Calculated properties

## single gas-phase pair of neutral Fe and Pb atoms, lowest state found, referenced to the free atoms
scalar-relativistic r2SCAN results
remark: not checked against measurements; lacks spin-orbit coupling, which matters here
V(r = 1.6 Å): 13.49 eV
V(r = 1.8 Å): 4.554 eV
V(r = 2 Å): 0.353 eV
V(r = 2.2 Å): -1.379 eV
V(r = 2.4 Å): -1.978 eV

## single gas-phase pair of neutral N and Xe atoms, lowest state found, referenced to the free atoms
scalar-relativistic r2SCAN results
remark: not checked against measurements
V(r = 3 Å): 0.082 eV
V(r = 3.25 Å): 0.023 eV

## single gas-phase pair of neutral Tc and Hf atoms, lowest state found, referenced to the free atoms
scalar-relativistic CCSD(T) results
remark: not checked against measurements; lacks spin-orbit coupling, which matters here; less sure, as one determinant describes the pair poorly
V(r = 1.4 Å): 22.33 eV
V(r = 1.5 Å): 10.77 eV
V(r = 1.6 Å): 3.944 eV
V(r = 1.8 Å): -1.941 eV
V(r = 2 Å): -3.263 eV

## single gas-phase pair of neutral C and Br atoms, lowest state found, referenced to the free atoms
scalar-relativistic MP2 results
remark: not checked against measurements
V(r = 1.5 Å): -1.842 eV
V(r = 1.6 Å): -2.919 eV

## single gas-phase pair of neutral C and Zr atoms, lowest state found, referenced to the free atoms
scalar-relativistic CCSD(T) results
remark: not checked against measurements
V(r = 0.4 Å): 981.3 eV
V(r = 0.45 Å): 710.2 eV
V(r = 0.5 Å): 527.4 eV
V(r = 0.6 Å): 307.2 eV
V(r = 0.7 Å): 183.0 eV
V(r = 0.8 Å): 107.8 eV

## single gas-phase pair of neutral C and Tl atoms, lowest state found, referenced to the free atoms
scalar-relativistic r2SCAN results
remark: not checked against measurements; lacks spin-orbit coupling, which matters here
V(r = 1.4 Å): 7.660 eV
V(r = 1.5 Å): 3.926 eV
V(r = 1.6 Å): 1.579 eV
V(r = 1.8 Å): -1.261 eV
V(r = 2 Å): -2.523 eV

## an isolated pair of neutral Cl and Sn atoms, lowest electronic state found, relative to the separate atoms
scalar-relativistic MP2 results
remark: not checked against measurements
V(r = 1 Å): 135.7 eV
V(r = 1.1 Å): 90.89 eV
V(r = 1.2 Å): 61.04 eV
V(r = 1.3 Å): 40.35 eV
V(r = 1.4 Å): 25.83 eV
V(r = 1.5 Å): 15.69 eV

## single gas-phase pair of neutral Rh and Au atoms, lowest state found, referenced to the free atoms
scalar-relativistic Hartree-Fock results
remark: not checked against measurements
V(r = 1.5 Å): 32.57 eV
V(r = 1.6 Å): 21.56 eV
V(r = 1.8 Å): 9.422 eV
V(r = 2 Å): 3.447 eV
V(r = 2.2 Å): 0.714 eV
V(r = 2.4 Å): -0.379 eV